Ga1 In3 (Cmmm) by DFT (r2SCAN) -> D(E) averaged from about 0.2 eV below to about 0.2 eV above EF 0.382 states/eV per atom
Hf1 Zr1 (R-3m) by DFT-PBEsol -> D(E) averaged from about 0.2 eV below to about 0.2 eV above EF 1.439 states/eV per atom, average band velocity magnitude at EF 4.743 10⁵ m/s, Hill-averaged shear modulus GH 37.87 GPa, Young's modulus E in the Hill approximation 101.2 GPa, energy relative to the P-6m2 phase 52.21 meV per atom, ν_VRH 0.336
Ni3 Zr1 (Pm-3m), in the unit cell of TiNi3 by r2SCAN+rVV10 (remark: doubtful: the average over energy may be far from the value at the Fermi level itself, and can even change the other way) -> D(E) averaged from about 0.2 eV below to about 0.2 eV above EF 0.678 states/eV per atom, average band velocity magnitude at EF 1.554 10⁵ m/s
TlAlBi2 (P4/mmm) by PBE+SOC -> D(E) averaged from about 0.2 eV below to about 0.2 eV above EF 0.546 states/eV per atom
MnO (P42/mmc) by DFT (LDA) (remark: not the ground state) -> D(E) averaged from about 0.2 eV below to about 0.2 eV above EF 0.850 states/eV per atom, average band velocity magnitude at EF 1.915 10⁵ m/s, DOS spin polarization near EF -59.90 %, maximum spin magnetic moment on a single atom 2.726 μB; vs measured: MnO (Fm-3m): ordered moment 4.79 μB (for Mn)
Fe1 Ni1 Pt1 (P3m1), +2% (0001) biaxial strain by DFT-PBEsol -> D(E) averaged from about 0.2 eV below to about 0.2 eV above EF 0.910 states/eV per atom, average band velocity magnitude at EF 3.795 10⁵ m/s, DOS spin polarization near EF -59.85 %, maximum spin magnetic moment on a single atom 2.847 μB, ΔE vs. the undeformed cell 12.94 meV per atom, average in-plane normal stress (+ tensile, − compressive) 8.313 GPa
Nb1 O4 V1 (Cmmm), under 4 GPa by DFT-PBEsol -> D(E) averaged from about 0.2 eV below to about 0.2 eV above EF 0.555 states/eV per atom, DOS spin polarization near EF 82.21 %, maximum spin magnetic moment on a single atom 1.456 μB
Ge3 La1 Rh1 (I4mm) by DFT-PBEsol -> D(E) averaged from about 0.2 eV below to about 0.2 eV above EF 0.331 states/eV per atom